First-principles data

With r²SCAN, we obtain for SrGeF (space group R-3m, #166) a nearest neighbours (Sr–F) of 2.50 Å and a nearest neighbours (Ge–Ge) of 2.57 Å.

Calculations on SrFeRhAs2 (space group I-4m2) with r²SCAN yield a nearest neighbours (Fe–As) of 2.43 Å, a nearest neighbours (Rh–As) of 2.43 Å and a nearest neighbours (Sr–As) of 3.34 Å.

Calculations on potassium silver iridium bromide (K2AgIrBr6) (space group R-3, #148) with r2SCAN+rVV10 yield a nearest neighbours (Ir–Br) of 2.51 Å, a nearest neighbours (Ag–Br) of 2.81 Å and a nearest neighbours (K–Br) of 3.23 Å.

Calculations on the Hf-Co-Ga compound Hf3Co2Ga3 (space group Cmcm, #63) with r²SCAN yield a nearest neighbours (Co–Ga) of 2.35 Å and a nearest neighbours (Hf–Co) of 2.63 Å.

With r2SCAN+rVV10, we obtain for Sm(NH2SO3)3·H2O (space group P-1, #2) a nearest neighbours (H–O) of 0.98 Å, a nearest neighbours (N–H) of 1.02 Å, a nearest neighbours (S–O) of 1.44 Å and a nearest neighbours (Sm–O) of 2.34 Å.

Calculations on V2O2IBr (space group Pmm2) with r2SCAN+U+rVV10 yield a nearest neighbours (V–O) of 1.97 Å, a nearest neighbours (V–Br) of 2.54 Å and a nearest neighbours (V–I) of 2.71 Å.

With r2SCAN+rVV10, we obtain for strontium tin selenide (SrSn3Se4) (space group Cmmm, #65) a nearest neighbours (Sn–Se) of 3.01 Å and a nearest neighbours (Sr–Se) of 3.06 Å.

With r²SCAN, we obtain for Li4GeS4 (space group Pnma) a nearest neighbours (Ge–S) of 2.21 Å and a nearest neighbours (Li–S) of 2.41 Å.

Calculations on C2O5F2 (space group P4_12_12, #92) with r2SCAN+rVV10 yield a nearest neighbours (C–O) of 1.18 Å, a nearest neighbours (C–F) of 1.32 Å and a nearest neighbours (O–O) of 1.42 Å.

Calculations on the Sc-Ni-Ga compound Sc5Ni2Ga5 (space group C2/m, #12) with r²SCAN yield a nearest neighbours (Ni–Ga) of 2.42 Å, a nearest neighbours (Ga–Ga) of 2.64 Å and a nearest neighbours (Sc–Ni) of 2.64 Å.

Calculations on strontium manganese nitride (Sr5MnN5) (space group C2/m, #12) with r²SCAN yield a nearest neighbours (Mn–N) of 1.73 Å and a nearest neighbours (Sr–N) of 2.52 Å.

With r2SCAN+rVV10, we obtain for Cs2Na12Te7 (space group P-6) a nearest neighbours (Na–Te) of 3.00 Å and a nearest neighbours (Cs–Te) of 3.92 Å.